When a neutral vacant Y site (next to 4 Cu and 4 Pd) in tetragonal Y<sub>3</sub>PdCu<sub>2</sub> [P4/mmm] (24-atom cell, from the pure elements) is calculated with HSE06 (remark: doubtful: it includes the strain energy of another functional's geometry), the ΔE<sub>f</sub> is 2.27 eV.

When S substituting for Te (site 3 of 8) in MgCd7Te8 [Cm] (1 in 24) is calculated with r2SCAN, the ΔE<sub>sub</sub> is -0.30 eV.

We ran MGGAC on a vanadium-on-Al substitution in ZnAl<sub>2</sub>O<sub>4</sub> spinel [Fd-3m] (1 in 8) and found that its M<sub>tot</sub> per cell is 2.006 Bohr magnetons and its largest single-site spin moment (m<sub>max</sub>) is 1.852 Bohr magnetons.

When a tetragonal LaGa<sub>6</sub>(1 0 1) slab [P4/nbm] (11.8 Å film) is calculated with LDA, the electronic density of states near the Fermi level (within about 0.2 eV) is 0.353 states/eV per atom.

We ran PBEsol on a tetragonal Na<sub>2</sub>PdH<sub>4</sub>(1 0 1) slab [I4/mmm] (12.3 Å film) and found that its E<sub>vac</sub> − E<sub>CBM</sub> is 2.58 eV.

When the (10-10) surface of ScAgSn [P63mc] (11.8 Å film) is calculated with PBEsol, the specific surface energy is 1.45 J/m².

We ran MS1 on an Ir-on-Cu substitution in stannite Cu<sub>2</sub>ZnGeSe<sub>4</sub> [I-42m] (1 in 8) (remark: doubtful: the moment doesn't fit the electron count, so bands are partly filled on this k-mesh) and found that its M<sub>tot</sub> per cell is 1.036 Bohr magnetons and its largest single-site spin moment (m<sub>max</sub>) is 0.467 Bohr magnetons.

When trigonal TiSn<sub>2</sub>PtS<sub>8</sub> [P-3m1] is calculated with LDA, the calculated largest energy gap near the Fermi level is 0.301 eV and the calculated highest occupied to lowest unoccupied eigenvalue gap is 0.301 eV.

We ran PBEsol on an Ir-on-Co substitution (12-fold site) in hexagonal Co<sub>2</sub>Al<sub>5</sub> [P6<sub>3</sub>/mmc] (1 in 8) and found that its electronic density of states near the Fermi level (within about 0.4 eV) is 0.273 states/eV per atom.

When monoclinic CrCo<sub>5</sub> [Cm] is calculated with optB88-vdW (remark: doubtful), the electronic density of states near the Fermi level (within about 0.2 eV) is 1.181 states/eV per atom, the spin polarisation in the vicinity of the Fermi level is -10.01 % and the largest single-site spin moment (m<sub>max</sub>) is 1.110 Bohr magnetons.

When tetragonal Hf<sub>4</sub>FeZn [P4/mmm] is calculated with rVV10+SOC, the calculated VBM–CBM gap is 0.00 eV.

When a Ge-on-Ga substitution (4-fold site) in orthorhombic KGa<sub>3</sub> [F222] (1 in 18) is calculated with PET-OMat-S+D3(BJ) (machine-learned potential), the ΔE<sub>sub</sub> is 0.17 eV.

When tetragonal MgCdZn<sub>2</sub>S<sub>4</sub> [I-42m] is calculated with PBEsol, the mean electronic dielectric constant ε<sub>∞</sub> is 5.560, the n<sub>avg</sub> (long-wavelength limit, mean over directions) is 2.358 and the double refraction (n<sub>e</sub> − n<sub>o</sub>) is -0.003.

When a Sn-on-Ga substitution (site 3 of 4) in monoclinic InGa<sub>4</sub>P<sub>4</sub>As [Cm] (1 in 12) is calculated with r²SCAN+rVV10, the calculated largest energy gap near the Fermi level is 1.469 eV and the calculated highest occupied to lowest unoccupied eigenvalue gap is 0.000 eV.

When monoclinic Au<sub>2</sub>Ag<sub>3</sub> [C2/m] is calculated with PBEsol, the electronic density of states near the Fermi level (within about 0.2 eV) is 0.260 states/eV per atom, the isotropic shear modulus μ (Hill approximation) is 34.11 GPa, the Young's modulus (Voigt–Reuss–Hill average) is 94.67 GPa, the Voigt-Reuss-Hill Poisson ratio ν<sub>VRH</sub> is 0.388, the longitudinal sound velocity v<sub>l</sub> (polycrystalline) is 3.617 km s⁻¹ and the shear sound speed (polycrystalline) is 1.549 km s⁻¹.

When a Si-on-C substitution (site 1 of 2) in rhombohedral Ti<sub>5</sub>C<sub>3</sub>P<sub>2</sub> [R-3m] (1 in 12) is calculated with HSE06, the ΔE<sub>sub</sub> is 2.90 eV.

When a F-on-O substitution in rhombohedral Sr<sub>2</sub>CuO<sub>2</sub>Cl [R-3m] (1 in 8) is calculated with r²SCAN+D4, the ΔE<sub>sub</sub> is 0.69 eV.

We ran MS1 on tetragonal Sc<sub>2</sub>ZrGa<sub>2</sub> [P4/mbm] and found that its electronic density of states near the Fermi level (within about 0.4 eV) is 1.069 states/eV per atom.

We ran HSE06 on a neutral vacant Al site in orthorhombic ScNiAlO<sub>4</sub> [Imma] (28-atom cell) (remark: not the ground state; doubtful: the k-mesh, or the interpolation on it, may be too coarse) and found that its calculated highest occupied to lowest unoccupied eigenvalue gap is 0.196 eV.

When Nb8Ru3IrCo12 [R-3m] is calculated with SevenNet-l3i5 (machine-learned potential), the ΔH<sub>f</sub> is -0.19 eV atom⁻¹.

We ran LDA on a 2D form of trigonal TaSeTe [P3m1] (4 layers) and found that its electronic density of states near the Fermi level (within about 0.2 eV) is 0.659 states/eV per atom.

When Cu substituting for Zn in AgZn2InS4 [I-42m] (1 in 10) is calculated with HSE06, the calculated largest energy gap near the Fermi level is 1.266 eV, the calculated highest occupied to lowest unoccupied eigenvalue gap is 0.646 eV, the M<sub>tot</sub> per cell is 1 Bohr magnetons and the largest single-site spin moment (m<sub>max</sub>) is 0.491 Bohr magnetons. Experiment gives undoped Ag0.5In0.5ZnS2 (alloy) an optical gap of 1.95 eV (solid solution of ZnS and AgInS2).

We ran r2SCAN on hexagonal Y<sub>3</sub>PtPd<sub>2</sub>Sn<sub>3</sub> [P-62m] and found that its ΔH<sub>f</sub> is -1.06 eV atom⁻¹.

We ran HISS+SOC on orthorhombic Sc<sub>2</sub>ZrCoCu<sub>2</sub>Al<sub>3</sub> [Amm2] and found that its electronic density of states near the Fermi level (within about 0.4 eV) is 0.523 states/eV per atom.